Simulation summary

- a-InGaZnO₄, Ga atom (bonded to 4 O; 3.01 Å from the defect) at an O vacancy (charge +2; the missing O was bonded to 2 In and 1 Ga; nearest metals In at 2.3 Å, In at 2.5 Å, Ga at 3.0 Å, In at 3.2 Å and Ga at 3.4 Å): LAK on r2SCAN geometries (remark: such values missed their lab check; a learned potential made the glass) quadrupole coupling C_Q of ⁷¹Ga 27.6 MHz